DFT results

SrFe2O6 [P-31m]
functional: r²SCAN
cell volume per atom: 12.3 Å3/atom

Si$_{2}$BP [I2$_{1}$2$_{1}$2$_{1}$]
functional: r²SCAN
cell volume per atom: 15.4 Å3/atom